crystal	functional	remark	dimerisation energy per dimer formed, with bound dimers negative [eV]
gaseous AlF(NMe2)2	rev-vdW-DF2//r2SCAN+rVV10	only r2SCAN+rVV10 has a lab check's verdict	-2.45
gaseous InHF2	r2SCAN+rVV10	-	-2.23